DFT results

When U3F12·H2O in Cm is calculated with r2SCAN+U shifted to the HSE06 gap, the refractive index n (λ → ∞) is 1.61, the electronic contribution to the dielectric constant is 2.60, the refractive index at a wavelength of 589 nm is 1.63, the zero-frequency electronic birefringence Δn(0) is 0.003, the 589 nm birefringence is 0.003 and the Abbe number V_d is 37.
We ran r2SCAN shifted to the HSE06 gap on Ba2PtO4 in I41/acd and found that its refractive index n (λ → ∞) is 2.60, its electronic contribution to the dielectric constant is 6.77, its refractive index at a wavelength of 589 nm is 3.59, its zero-frequency electronic birefringence Δn(0) is 0.382, its 589 nm birefringence is 1.552 and its photon energy at which the direct absorption coefficient reaches 1 μm⁻¹ is 2.16 eV.
When SrNiF5 in C2/c is calculated with r2SCAN+U shifted to the HSE06 gap, the refractive index n (λ → ∞) is 1.53, the electronic contribution to the dielectric constant is 2.36, the refractive index at a wavelength of 589 nm is 1.56, the zero-frequency electronic birefringence Δn(0) is 0.099, the 589 nm birefringence is 0.107 and the Abbe number V_d is 30.
We ran r2SCAN shifted to the HSE06 gap on SmSbO4 in P21/c and found that its refractive index n (λ → ∞) is 1.96, its electronic contribution to the dielectric constant is 3.83, its refractive index at a wavelength of 589 nm is 1.99, its zero-frequency electronic birefringence Δn(0) is 0.045, its 589 nm birefringence is 0.046 and its Abbe number V_d is 39.